First-principles data

According to GGA-PBEsol, monoclinic HfTa$_{2}$C$_{3}$ in P2$_{1}$/m has a volume per atom of 11 Å³ per atom.

According to GGA-PBEsol, monoclinic Pt$_{4}$B$_{3}$ in C2/c has an E$_{form}$ of -0.1 eV per atom.